DFT results

Task: estimate the r2SCAN+U result for TiK2F6 (P-3m1, trigonal).
Answer: total magnetic moment per atom 0.00 μ_B/atom

Q: What does DFT (r2SCAN) give for Be3Sc2SiC4 (P-3m1, trigonal)?
A: The total magnetic moment per atom is 0.00 μ_B/atom.

Task: estimate the DFT (r2SCAN) result for ZnMn3Nb3Si2 (P-62c, hexagonal).
Answer: total magnetic moment per atom 0.92 μ_B/atom

Q: What does DFT (r2SCAN) give for Fe2CoGa (F-43m)?
A: The total magnetic moment per atom is 1.60 μ_B/atom.
Experiment gives Fe2CoGa (L2_1, Fm-3m) a saturation moment per atom of 1.27 μB.

Q: What does r2SCAN+U+rVV10 give for CoSbO3 (P21, monoclinic)?
A: The total magnetic moment per atom is 0.00 μ_B/atom.

Task: estimate the DFT (r2SCAN) result for In2NbO3 (P1).
Answer: total magnetic moment per atom 0.00 μ_B/atom

Q: What does DFT (PBEsol) give for SnFe7Nb4 (P-3m1, trigonal) (remark: the magnetic order is undecided)?
A: The total magnetic moment per atom is 0.46 μ_B/atom.

Task: estimate the DFT (r2SCAN) result for RuBiSiO5 (C2/c, monoclinic).
Answer: total magnetic moment per atom 0.00 μ_B/atom

Q: What does hybrid DFT (HSE06) give for Al2BeGeN4 (Pc, monoclinic)?
A: The total magnetic moment per atom is 0.00 μ_B/atom.

Task: estimate the DFT (r2SCAN) result for YIn2N3 (P63/mcm).
Answer: total magnetic moment per atom 0.00 μ_B/atom

Q: What does DFT (r2SCAN) give for Al6GaCuLa2 (P4mm, tetragonal)?
A: The total magnetic moment per atom is 0.00 μ_B/atom.

Q: What does r2SCAN+rVV10 give for SnAl2ZnO5 (P21, monoclinic)?
A: The total magnetic moment per atom is 0.00 μ_B/atom.

Q: What does r2SCAN+rVV10 give for Mg3NTe2 (P21/m, monoclinic)?
A: The total magnetic moment per atom is 0.00 μ_B/atom.

Q: What does DFT (r2SCAN) give for IrNiMoSi2 (Pm, monoclinic) (remark: the magnetic order is undecided)?
A: The total magnetic moment per atom is 0.00 μ_B/atom.

Q: What does DFT (r2SCAN) give for In5Gd3S12 (P3m1, trigonal)?
A: The total magnetic moment per atom is 0.00 μ_B/atom.

Q: What does r2SCAN+rVV10 give for Mo2SiO7 (P2, monoclinic) (remark: the magnetic order is undecided)?
A: The total magnetic moment per atom is 0.04 μ_B/atom.

Task: estimate the r2SCAN+rVV10 result for Zr2S5 (R-3m).
Answer: total magnetic moment per atom 0.00 μ_B/atom

Q: What does DFT (PBEsol) give for ordered FeAs0.5P0.5 (P21/m, monoclinic)?
A: The total magnetic moment per atom is 0.00 μ_B/atom.

Q: What does r2SCAN+U+rVV10 give for CuCr2O6 (P42/mnm)?
A: The total magnetic moment per atom is 0.11 μ_B/atom.

Q: What does r2SCAN+rVV10 give for Ni5MgAs4 (I41md, tetragonal)?
A: The total magnetic moment per atom is 0.00 μ_B/atom.

Task: estimate the r2SCAN+rVV10 result for VCsSe2 (I-42d, tetragonal).
Answer: total magnetic moment per atom 0.50 μ_B/atom

Q: What does r2SCAN+rVV10 give for Sn2ZrSe6 (R-3m, rhombohedral)?
A: The total magnetic moment per atom is 0.00 μ_B/atom.

Task: estimate the r2SCAN+U result for Mn2Y2O5 (P-4m2, tetragonal).
Answer: total magnetic moment per atom 0.00 μ_B/atom

Task: estimate the r2SCAN+U result for MnO2 (P-31m).
Answer: total magnetic moment per atom 0.00 μ_B/atom